Computed values

| Compound | System | Method | Remark | Result |
|---|---|---|---|---|
| amorphous InGaZnO_x (In/Ga/Zn molar ratio 3/1/1) | O atom (bonded to 3 In and 1 Zn; 2.81 Å from the defect) at an O vacancy holding one H (charge -1; as H on metal; the missing O was bonded to 2 In and 2 Zn; nearest metals Zn at 1.9 Å, In at 2.2 Å, In at 2.3 Å, Zn at 2.3 Å and Zn at 3.0 Å) | r²SCAN | not checked against measurements; a learned potential made the glass; it may ionize in a larger cell; metals trap two of the electrons, and in HSE06 such forms are almost never as stable as charge +1; without the cell's charged background, about 0.2 eV higher per unit of positive charge; with the core hole its sign may differ | initial-state O 1s binding-energy shift (relative to its element's mean in the defect-free film) -0.28 eV; initial-state O 1s binding-energy shift (relative to the same atom without the defect) -0.01 eV |
| initially bare InP(110), after adsorbing 10.9 Br per nm² | removal of one surface atom as InBr2(g), 1.47 nm² cell | rev-vdW-DF2//r2SCAN+rVV10 | not checked against measurements; a rebuilt layer, which a real surface needn't reach; an upper bound | removal energy (at the easiest site found, with any ligands taken from the surface) 2.33 eV |
| Pt atom occupying an Ti site in amorphous Ti47N33O20 | unweighted average over sites | r²SCAN | not checked against measurements; a learned potential made the glass; other atoms move most in some hops; some hops don't start from their lowest state; only 1 site gave a value; sites were chosen for an easy hop of the host's atom | barrier to hop into a neighbouring Ti vacancy 0.64 eV |
| fluorinated α-Al2O3(0001), with 15.3 F per nm² | ligand transfer F* + B(CH3)3 → CH3* + BF(CH3)2, which hands CH3 to a top Al atom (originally bonded to 3 O and 3 F), 1.37 nm² cell | ωB97M-V//r2SCAN+rVV10 | r2SCAN+rVV10 missed its lab check on barriers; a surface atom is also pulled from its site | activation barrier (from the adsorbed state) 2.86 eV; transition-state energy (relative to the separated reactants) 2.53 eV; reverse barrier (from the adsorbed products) 0.63 eV |
| zinc blende cadmium telluride | V_Te-V_Te complex, lowest formation energy configuration for each q | HSE | not checked against measurements | lowest principal value of the elastic dipole (positive if it expands the crystal) (charge +2, Fermi level at the valence band top) 4.9 eV; middle principal value of the elastic dipole (positive if it expands the crystal) (charge +2, Fermi level at the valence band top) 7.1 eV; highest principal value of the elastic dipole (positive if it expands the crystal) (charge +2, Fermi level at the valence band top) 8.1 eV |
| pristine (010) facet of Pnma NiSi (smallest lattice constant b) | surface Ni atom (bonded to 5 Si, and to Al of the adsorbate; 0.2 Å below the adsorbate-free surface's top heavy atom) beside intact adsorbed AlMe2(OiPr), surface coverage 0.44 nm⁻² | r2SCAN on r2SCAN+rVV10 geometries | the thin slab distorts; the surface is metastable, as it has a lower form; at best metastable, as a reacted form is lower | Bader charge of Ni (ground state) -0.76 e; Bader charge of Ni (with the core hole, counting its charge) -0.36 e |
| wurtzite gallium nitride | Ca_Ga-S_N complex, net spin moment: 1 μB for charge +1, 0 μB for charge 0 | r²SCAN | one charge would lose its carrier to a band; such energies were too low in their lab check | vertical emission energy if radiative (electron capture at charge +1) 2.11 eV; vertical photoionization energy (hole release from charge +1) 0.25 eV |
| amorphous InGaZnO_x (In/Ga/Zn molar ratio 3/2/1) | Ga atom (bonded to 5 O at 1.87 to 2.15 Å), pristine, quenched model 6 | LAK on r2SCAN geometries | such values missed their lab check; a learned potential made the glass | quadrupole coupling C_Q of ⁷¹Ga -12.0 MHz |